| crystal | symmetry | theory | calculated band gap [eV] |
|---|---|---|---|
| V2ZrN3 | P4/mmm | DFT (LDA) | 0.00 |
| Ca3PBr3 | Pm-3m | DFT (LDA) | 1.36 |
| Hf2CTe | R-3m | HSEsol | 0.00 |
| InAuAg3La | R3m | DFT-HSE06 | 0.28 |